DFT results

- RuCaO4 [I41], Cu_i (q = 0) center, 24-atom simulation cell: GGA-PBEsol net spin magnetisation per cell 1 μB, maximum atom-resolved spin moment 0.477 μB
- chalcopyrite ZnSnAs2 [I-42d], Mn substituting for Sn, 1 in 10: PBEsol+SOC net spin magnetisation per cell 3.038 μB, maximum atom-resolved spin moment 3.124 μB, maximum absolute local orbital moment 0.015 μB
- Pd3U3Sb4 [I-43d], Si_Sb center, x_Si = 6.25%: GGA-PBEsol net spin magnetisation per cell 23 μB, maximum atom-resolved spin moment 1.921 μB
- Sr2FeNbO6 (strontium iron niobate) [P21/c], Nb_Fe (q = 0) center, 40-atom simulation cell: GGA-PBEsol (remark: not the ground state) net spin magnetisation per cell 13 μB, maximum atom-resolved spin moment 3.660 μB
- ordered Mg0.25Cd0.75Se [P3m1], Vac_Cd (q = 0) center (site 2 of 3), 32-atom simulation cell: mBEEF (remark: doubtful) net spin magnetisation per cell 1.998 μB
- K2RbTeH [P4/mmm], Bi_Te center, 1/8 substitution: r²SCAN net spin magnetisation per cell 1 μB
- SiO2 (silica) [C2/m], As_Si center (site 1 of 3), 1/12 substitution: r²SCAN net spin magnetisation per cell 1 μB, maximum atom-resolved spin moment 0.233 μB
- Ni2Pd9Te [P4/mmm], Te_Pd (q = 0) center (site 4 of 4), 24-atom simulation cell: GGA-PBEsol (remark: doubtful) net spin magnetisation per cell 3.492 μB
- Cr2Nb2HfN5 [R3m], Co_Cr center (site 1 of 2), 1/8 substitution: HSE (remark: doubtful: the cells may differ in a second way, such as a distortion that only some of them made, so their differences needn't come from the stated change) net spin magnetisation per cell 19.7 μB
- TiSi4C5 [Cm], P_Si center (site 4 of 4), 1/12 substitution: rev-vdW-DF2 (remark: doubtful) net spin magnetisation per cell 0.253 μB, maximum atom-resolved spin moment 0.044 μB
- chalcopyrite silver aluminum sulfide, Hf_Ag center, 1/8 substitution: GGA-PBEsol (remark: doubtful: the moment doesn't fit the electron count, so bands are partly filled on this k-mesh) net spin magnetisation per cell 2.704 μB, maximum atom-resolved spin moment 0.815 μB
- GeSi6 [R-3m], Al_Ge center, 1/8 substitution: GGA-PBEsol (remark: doubtful) net spin magnetisation per cell 0.473 μB, maximum atom-resolved spin moment 0.041 μB
- ordered Ga0.4Al0.6N [Imm2], Cd_Al center (site 2 of 2), 1/15 substitution: DFT-LDA net spin magnetisation per cell 0.936 μB, maximum atom-resolved spin moment 0.171 μB
- Cu4ZrYSi4 [P4/mmm], Fe_Cu center, x_Fe = 12.5%: HSE (remark: doubtful) net spin magnetisation per cell 2.05 μB
- Rb2SeCl6 [Fm-3m], Cl_Se (q = 0) center, 36-atom simulation cell: DFT-LDA net spin magnetisation per cell 1 μB, maximum atom-resolved spin moment 0.370 μB
- CaSrSi [P31m], N_i (q = 0) center, 27-atom simulation cell: HSE net spin magnetisation per cell 1 μB, maximum atom-resolved spin moment 0.050 μB
- CaF2 (calcium fluoride) [P-62m], Vac_Ca (q = 0) center (site 2 of 2), 27-atom simulation cell: SOGGA net spin magnetisation per cell 2 μB, maximum atom-resolved spin moment 0.219 μB
- CoGeTe [Pbca], Vac_Ge (q = 0) center, 24-atom simulation cell: optPBE-vdW (remark: doubtful: the moment doesn't fit the electron count, so bands are partly filled on this k-mesh) net spin magnetisation per cell 1.793 μB, maximum atom-resolved spin moment 0.763 μB
- GaRhSe3, Sn_Ga center in a sheet, 1/4 substitution: r²SCAN (remark: doubtful) net spin magnetisation per cell 0.334 μB, maximum atom-resolved spin moment 0.071 μB
- InBa3Se4Cl [I4/mcm], Vac_Ba (q = 0) center (9-fold site), 36-atom simulation cell: DD-PBE0 (remark: doubtful) net spin magnetisation per cell 2 μB
- SrCrF5 [C2/c], O substituting for F (site 3 of 3), 1 in 20: r²SCAN net spin magnetisation per cell 11 μB, maximum atom-resolved spin moment 2.518 μB
- zinc-blende magnesium selenide, Hf_Mg center, 1/27 substitution: HSE net spin magnetisation per cell 2 μB, maximum atom-resolved spin moment 0.997 μB
- K2UO4 (potassium uranate) [I4/mmm], vanadium on the uranium site, x_V = 20%: AK13 net spin magnetisation per cell 1 μB, maximum atom-resolved spin moment 0.107 μB
- Na2KSbCl6 [R3], Cl_i (q = 0) center, 30-atom simulation cell: GGA-PBEsol (remark: doubtful) net spin magnetisation per cell 0.500 μB, maximum atom-resolved spin moment 0.090 μB
- Cu2As2ClF9 [P1], middle pair: TM (remark: not the ground state; doubtful: the moment doesn't fit the electron count, so bands are partly filled on this k-mesh) net spin magnetisation per cell 2.194 μB, maximum atom-resolved spin moment 0.708 μB
- VTa2O6 [P-31m], H_i (q = 0) center, 27-atom simulation cell: BLYP net spin magnetisation per cell 8 μB, maximum atom-resolved spin moment 2.528 μB
- Bi2STeCl2 [P3m1], O_Cl center (site 1 of 2), 1/8 substitution: mBEEF (remark: doubtful: the moment doesn't fit the electron count, so bands are partly filled on this k-mesh) net spin magnetisation per cell 0.779 μB, maximum atom-resolved spin moment 0.323 μB
- RuYKH6 [F-43m], Sr_K center, 1/8 substitution: HSE (remark: doubtful) net spin magnetisation per cell 0.250 μB, maximum atom-resolved spin moment 0.017 μB
- MnHf2Ba3O9 [P-3m1], Li_i (q = 0) center, 30-atom simulation cell: BLYP net spin magnetisation per cell 6.903 μB, maximum atom-resolved spin moment 3.500 μB
- YSbS3 [P21/m], Si_Sb center, 1/6 substitution: r²SCAN net spin magnetisation per cell 1 μB, maximum atom-resolved spin moment 0.256 μB
- Ga2B4As3Sb3 [P3m1], Vac_As (q = 0) center (next to 1 B), 36-atom simulation cell: rSCAN (remark: doubtful) net spin magnetisation per cell 1 μB
- ScCs2Cl5 [P4/mmm], S_Cl center (6-fold site), 1/20 substitution: AM05 net spin magnetisation per cell 1 μB, maximum atom-resolved spin moment 0.652 μB